formula; symmetry; theory; formation enthalpy [eV atom⁻¹]
Mg-Hf-Al compound MgHfAl; No. 59; r²SCAN; -0.3
CuPt-ordered In0.5Ga0.5P; -; r²SCAN; -0.4
zinc indium tin oxide ZnIn2SnO6; No. 33; r2SCAN+rVV10; -1.9
Ca2Sn (dicalcium stannide); No. 189; r²SCAN; -0.7
CaBi2TeSe3; R-3m; r²SCAN; -0.9
Ba-Co-Pt compound BaCo4Pt2; No. 147; r²SCAN; -0.3
ruthenium phosphide Ru3P4; No. 2; r2SCAN+rVV10; -0.6
Co-Nb-In compound Co2NbIn; No. 225; r²SCAN; -0.1
Zr-Zn-Sn compound Zr2Zn2Sn; No. 47; r²SCAN; -0.4
magnesium manganese scandium nitride Mg3MnScN4; No. 8; r²SCAN; -1.0
BiGaO2(CO3); No. 62; r2SCAN+rVV10; -1.7
Cr3BS6; R-3; r2SCAN+rVV10; -0.9
Ge2WO5; Pbcn; r²SCAN; -1.6
Ti2Ni3Bi3; Imm2; r2SCAN+rVV10; -0.2
gallium carbide Ga2C; No. 5; r²SCAN; 0.0
ordered HgTe0.5Se0.5; No. 65; r2SCAN+rVV10; -0.1